| Compound | Case | Method | Remark | Height of the mobile cation above the layer's middle [angstrom] |
|---|---|---|---|---|
| one-layer AgLaP2Se6 sheet adopting the CuInP2S6 structure | relaxed from a polar starting point, downward polarization | r²SCAN+rVV10 | this method missed its lab check; another form is lower than the polar one | 0.735 |
| a CuInP2S6-type monolayer of CuAlP2Se6 | relaxed from a polar start, dipole pointing up | PBEsol | the same calculation in r2SCAN+rVV10 missed its lab check; another form is lower than the polar one | 1.080 |